Computed values

According to PBE+D3, beta-Si3N4 (P63/m) (started as P63/m) (remark: doubtful: it includes the strain energy of another functional's geometry) has an energy relative to the P31c phase of -3.71 meV per atom.